{"formula": "K2Pb2AsSb", "sg": "P3m1", "xc": "DFT (LDA)", "remark": "doubtful: the gap is so narrow that the bands may be inverted", "effective mass of electrons [m₀]": 0.26}
{"formula": "Ru3CuAl6", "sg": "Amm2", "case": "(010) surface, 4.3 Å film", "xc": "DFT-r2SCAN", "E_surf [J m-2]": 1.81}
{"formula": "W₂Mo₁₃", "sg": "P-1", "case": "neutral V_Mo center (site 6 of 7), in the molybdenum-rich limit, using a cell of 30 atoms", "xc": "DFT-HSE06", "remark": "doubtful: it includes the strain energy of another functional's geometry", "formation energy [eV]": 3.85}
{"formula": "WRu₂Al (110)", "sg": "Fm-3m", "case": "4.3 Å thick film", "xc": "vdW-DF-cx", "density of states within about 0.2 eV of the Fermi energy [states/eV per atom]": 0.554}
{"formula": "Y₂CrMoCSi₂", "sg": "Cm", "case": "W_Cr center, substitution level 1/4", "xc": "MACE-MPA-0 (machine-learned potential)", "ΔE_sub [eV]": 0.18}
{"formula": "Hf₃TiAs₄", "sg": "P3m1", "xc": "optB88-vdW", "density of states within about 0.4 eV of the Fermi energy [states/eV per atom]": 0.396}
{"formula": "CrPdAgAu", "sg": "Pmmm", "xc": "DFT-PBEsol", "Poisson's ratio from the Hill-averaged bulk and shear moduli": 0.338, "isotropic aggregate VP [km s⁻¹]": 4.312, "S-wave velocity of the polycrystalline material [km s⁻¹]": 2.132, "elastic Debye temperature θD [K]": 285.3}
{"formula": "Cd₄ZnS₄Te", "sg": "C2", "xc": "SevenNet-0 (machine-learned potential)", "volume per atom [Å³/atom]": 26.6}